BiSbS$_3$ in Pnma, (101) surface; r²SCAN+rVV10; γ$_{surf}$ 0.33 J m⁻²
Mg$_7$Ba$_6$F$_{26}$ in Immm, (103) surface; r²SCAN; γ$_{surf}$ 0.67 J m⁻²
chalcopyrite AlCuSe$_2$, (102) surface; r²SCAN; γ$_{surf}$ 0.53 J m⁻²
Zr$_3$O in R$\bar{3}$c, (0001) surface; r²SCAN; γ$_{surf}$ 1.94 J m⁻²
TaAlO$_4$ in P2/c, (110) surface; r²SCAN; γ$_{surf}$ 1.42 J m⁻²
IrMnZr in Imma, (101) surface; r²SCAN; γ$_{surf}$ 2.21 J m⁻²
SrCaSi3 in Cmcm, (131) surface; r²SCAN; γ$_{surf}$ 0.59 J m⁻²
β-FeSe in P4/nmm, (001) surface; r²SCAN+rVV10; γ$_{surf}$ 0.17 J m⁻²